CoBaAs2 (Fmm2) was studied in r²SCAN, where its 4p orbital population per As atom (occupied states) equals 4.0 and its occupied As 4p band center relative to the Fermi level equals -3.22 eV.

Within r²SCAN+rVV10 shifted to the HSE06 gap, stannite ZnCu2SiTe4 (I-42m) is found to have a calculated absorption onset relative to the band gap of 0.19 eV, an absorption threshold for vertical transitions at α = 10 μm⁻¹ of 1.92 eV, an α_dir(589 nm) of 17 per μm and a η_max of an ideal 0.5 μm thick solar cell (direct transitions only) of 26.5 %.

Zn5La4Sr (P4/mmm) was studied in r²SCAN, where its B0 equals 44 GPa.

SrMgAgAu2 (I-4m2) was studied in r²SCAN, where its mean Bader atomic volume of strontium equals 19.2 Å^3, its mean Bader atomic volume of magnesium equals 7.2 Å^3, its mean Bader atomic volume of silver equals 25.0 Å^3 and its mean Bader atomic volume of gold equals 31.7 Å^3.